At the DFT-r2SCAN level, a Ga atom (bonded to 4 O; 2.47 Å from the defect) at an O vacancy holding two H (charge +2; as one H on metal and a hydroxyl; the missing O was bonded to 2 In, 1 Ga and 1 Zn; nearest metals Ga at 1.7 Å, Zn at 2.0 Å, In at 2.6 Å, In at 2.9 Å and Ga at 3.1 Å) in InGaZnO4 (amorphous, low density, 5.53 g/cm³) (remark: such values missed their lab check; a learned potential made the glass) shows a ⁷¹Ga quadrupolar coupling constant C_Q of 37.8 MHz and an EFG asymmetry parameter η of 0.82.